Calculated properties

[SCAN] NiPd3InSn in P3m1, No. 156: D(E) averaged from about 0.2 eV below to about 0.2 eV above E_F = 0.468 states/eV per atom
[hybrid DFT (HSE06)] Zr2GeAs3 in P-4m2, No. 115: D(E) averaged from about 0.2 eV below to about 0.2 eV above E_F = 0.263 states/eV per atom
[HSE03] TlFeSe2 in C2/m, No. 12, uniaxial strain ∥ [010]: -3% (remark: not the ground state; doubtful: this method may have relaxed the cell to another structure than the given one): D(E) averaged from about 0.2 eV below to about 0.2 eV above E_F = 0.311 states/eV per atom
[SOGGA] Sc6C in P-31m: D(E) averaged from about 0.2 eV below to about 0.2 eV above E_F = 1.678 states/eV per atom